Computed values

transition-state theory on ωB97M-V//r²SCAN+rVV10 predicts that the reaction O-H* + SiMe2Cl2 → O-SiMe2Cl* + HCl (SiMe2Cl2 = dichlorodimethylsilane) on amorphous SiO2 with 4.1 OH per nm² (1.45 nm² cell, gas at 10 Pa) (remark: r2SCAN+rVV10 missed its lab check on sticking probabilities; one patch of a glass that a learned potential made; the adsorbed and transition states count from slightly different forms of the surface; the reference surface relaxed to a lower form; the slab has a lower form) has an activation energy for reaction out of the adsorbed state from the Arrhenius equation at 250 °C of 1.04 eV and a log10 k_fwd (k_fwd in s⁻¹, adsorbed reactant) at 250 °C of 1.2.